Simulation summary

- silicon, Au_Si–H_i, charge 0, spin 1, about Cs symmetry, nucleus: Si with 3 Si at 2.33 to 2.35 Å and 1 Au at 2.36 Å, 2.36 Å from the atom with the most spin: hybrid DFT (HSE06) (remark: the ground state is unsure; the isotropic part lacks core polarization) ²⁹Si Fermi contact term -12.8 MHz, silicon-29 dipolar hyperfine coupling constant (A∥ − A_iso)/2 -6.06 MHz
- 4H-silicon carbide, O_C–V_Si, 4H polytype, charge 0, spin 1, on the hexagonal site of C and the quasi-cubic site of Si, about Cs symmetry, nucleus: Si with 4 C at 1.84 to 1.90 Å, 1.84 Å from the atom with the most spin, mean of 2 alike: r2SCAN on HSE06 geometries (remark: the isotropic part lacks core polarization) ²⁹Si Fermi contact term 11.5 MHz, silicon-29 dipolar hyperfine coupling constant (A∥ − A_iso)/2 -0.79 MHz